RbBa6SrBi3Te3 (R3), (3-2-12) slab | r2SCAN+rVV10 (remark: may be polar) | γ_surf: 0.58 J m-2
Ta2MoN3 (P-62m), (21-30) surface | r2SCAN | γ_surf: 2.49 J m-2
Ba3SnO5 (P4/mmm), (110) surface | r2SCAN+rVV10 | γ_surf: 0.95 J m-2
HgScO2 (C2/m), (310) surface | r2SCAN | γ_surf: 0.76 J m-2
Mg2Cd3Se5 (I-4m2), (001) slab | r2SCAN+rVV10 | γ_surf: 0.61 J m-2
Sr3B2N4 (Pm-3m), (110) surface | r2SCAN (remark: may be polar) | γ_surf: 1.25 J m-2
maleevite (BaSi2B2O8), (201) slab | r2SCAN | γ_surf: 0.80 J m-2
CrZr2VN4 (Cm), (30-1) slab | r2SCAN | γ_surf: 1.51 J m-2